First-principles data

Task: estimate the r²SCAN+rVV10 result for Fm-3m TiN(100) on Pna21 CdP2(100) (remark: this method failed a lab check: work of separation).
Answer: work of separation 0.700 J/m²

Q: What does r²SCAN+rVV10 give for Rb₂S(111) grown on AlAsO₄(0001)?
A: The work of separation is 1.23 J/m², the shortest distance across is 2.19 Å and the interface dipole is -3.09 eV.